Compound & Symmetry & Case & Method & Work function [eV] \\
\hline
IrMg4Ca & Cmcm & (021) slab & r2SCAN meta-GGA & 2.91 \\
Fe7Co4Ga & P-1 & (20-1) surface & r2SCAN meta-GGA & 4.86 \\
SnRh2La2 & P4/mbm & (201) slab & r2SCAN meta-GGA & 3.15 \\
Mg5Pd6Ag4Si16 & F-43m & (210) surface & r2SCAN meta-GGA & 4.44 \\
Zr3In & P4/mmm & (210) surface & r2SCAN+rVV10 & 3.75 \\
IrNiSi & F-43m & (210) slab, no spin & r2SCAN meta-GGA & 5.09 \\
IrMo5Ta6 & Immm & (123) slab & r2SCAN meta-GGA & 4.62 \\
Nb2NiSi2 & P4/mbm & (221) surface, no spin & r2SCAN meta-GGA & 4.47 \\
CrNdB4 & Pbam & (110) slab & r2SCAN meta-GGA & 3.09 \\
NbMo3 & Fm-3m & (110) surface & r2SCAN+rVV10 & 4.61 \\
Fe3ScSi2 & P6/mmm & (30-31) slab & r2SCAN meta-GGA & 3.99 \\
Fe4CoAl5 & P4/mmm & (110) surface & r2SCAN meta-GGA & 4.59 \\
Ir6Mg2B & Fm-3m & (331) slab & r2SCAN meta-GGA & 4.73 \\
Tl2FeLa6 & C2/m & (20-1) slab, no spin & r2SCAN+rVV10 & 2.93 \\
Au2Pd3Ba & P6/mmm & (21-31) slab & r2SCAN meta-GGA & 4.08 \\
W7Ti & R-3m & (02-21) slab & r2SCAN+rVV10 & 4.21 \\
Rb4Cs2O & I4/mmm & (001) slab & r2SCAN meta-GGA & 1.88 \\
ordered Hf0.8Zr0.2N & I4/m & (100) slab & r2SCAN meta-GGA & 2.44 \\
Sc2B3C2 & Cmmm & (101) surface & r2SCAN meta-GGA & 3.33 \\
Pt8Ti & I4/mmm & (301) slab & r2SCAN meta-GGA & 5.41 \\
Ni8Ir3 & C2/m & (31-2) surface & r2SCAN meta-GGA & 5.11 \\
Ti3Ni4Al2 & P-3m1 & (10-10) surface, no spin & r2SCAN meta-GGA & 4.05 \\
CaGaSn & P63/mmc & (10-14) surface & r2SCAN+rVV10 & 4.10 \\
Cu2Ag3 & P4/nmm & (110) surface & r2SCAN meta-GGA & 4.37 \\